First-principles data

With HSE06 on r²SCAN geometries, we obtain for a Ga atom (neighbours O at 1.84, 1.84 and 1.86 Å; H at 1.58 Å; nearest metal Zn at 2.84 Å; 1.58 Å from the defect) at an O vacancy holding two H (charge 0; as two H on metals; the missing O was bonded to 1 Ga and 3 Zn; nearest metals Zn at 1.6 Å, Ga at 2.0 Å, Zn at 2.2 Å, Zn at 2.3 Å and Ga at 3.3 Å) in amorphous gallium zinc oxide with an atomic Ga:Zn ratio of 1:5 (remark: such values missed their lab check; a learned potential made the glass) a ⁷¹Ga quadrupole coupling C_Q (eQV_zz/h) of -17.5 MHz and a η_Q of 0.68.
Calculations on the band of the O-H stretch of weakly hydrogen-bonded OH bonded to Si (the lower in wavenumber of 2 such; one mode per cell) at the reacting site before the step O-HfBr3* + NH3 → O-HfBr2(NH2)* + HBr (earlier: HfBr4 binds at O-H and loses Br as HBr) on OH-terminated α-cristobalite SiO2(101) with 4.9 single Si-OH groups per nm² (in-plane cell area of 1.6 nm²) with r²SCAN+rVV10 (remark: such values missed their lab check in r2SCAN+rVV10; rough for a hydrogen-bonded group) yield a fundamental frequency in the Morse oscillator model of 3408 cm⁻¹.
With RPBE//rev-vdW-DF2, we obtain for the conversion of CH* + O* to OH* + C* on the Rh(100) slab an activation barrier from reactants adsorbed at infinite separation of 1.70 eV.
Calculations on interstitial chlorine (Cl_i) in rhombohedral lanthanum aluminium oxide with r2SCAN (remark: the guest may have taken a host atom's site) yield a nearest-neighbour distance d_NN of Cl (neighbour: Al), charge +1 of 2.21 angstrom and a nearest-neighbour distance d_NN of Cl (neighbour: Al), charge -1 of 2.21 angstrom.
Calculations on the reaction N2O* → N2* + O* on Mo(110) precovered with 2.3 (EtCp) per nm² (1.75 nm² cell) with harmonic transition-state theory on optB88-vdW//rev-vdW-DF2 (remark: the same calculation in rev-vdW-DF2 missed its lab check on clean surfaces' barriers; an adsorbed state may be short-lived; it may split as it lands) yield a log10 k_f(200 °C) in s⁻¹ of 13.0, a log10 k_f(300 °C) in s⁻¹ of 13.0 and a log10 k_f(400 °C) in s⁻¹ of 13.0.
Calculations on phosphorus at the carbon position (P_C) in 4H-carborundum (space group P6_3mc, hexagonal) (4H phase, carbon k position, net charge +1 on the defect) with PBEsol (partly with r²SCAN force constants) + T-matrix (remark: not checked against measurements; the defect's scattering is probably a little low; a charged defect's resonance can depend on the cell's size) yield a lowest resonance frequency in phonon scattering from the phase shifts, including broad resonances of 6.9 THz.
With r²SCAN+rVV10, we obtain for the reaction Si-O + NH3 → Si-NH2 + H-O of one molecule with one Si-O bond in a-HfSiO4 (single typical site: bond length 1.62 Å, Si under attack with 4 O neighbors, departing O with 2 Si neighbors and a bond angle of 138°) (remark: not checked against measurements; a learned potential made the glass; other bonds change too; the search is unsure in glasses with a metal) an energy of the molecular precursor state relative to the gas-phase molecule plus the empty glass of -0.18 eV.
With B3LYP-D4/C-PCM, we obtain for Si–Ge bond cleavage in SiH(GeH3)(OH)-GeH3 (SiGe cluster model) by HF2⁻ and NH4⁺ in aqueous solution (explicit solvation by 3 extra waters, 1 molar etchant in preassociated form, associative channel) (remark: this method missed its lab check; ωB97M-V's barriers for Ge and SiGe are far above those from measured etch rates) a G(top) − G(bottom) at 25 °C for the two points that set the ωB97M-V barrier of 63.0 kJ mol⁻¹.